r2SCAN on r2SCAN+rVV10 geometries predicts that a surface Cu atom (bonded to H and 9 Cu; level with the adsorbate-free surface's top heavy atom; one of 6 alike) beside reacted SnH4 (split into H2Sn (on Cu) and 2 × H (on Cu)) on bare Cu(111) (coverage 1.14 per nm²) (remark: other products may be lower) has a Bader charge of Cu (ground state) of 0.08 e, a Bader charge of Cu (with the core hole, counting its charge) of 0.57 e and a range of the initial-state Cu 2p3/2 shifts over the like atoms (highest less lowest) of 0.08 eV.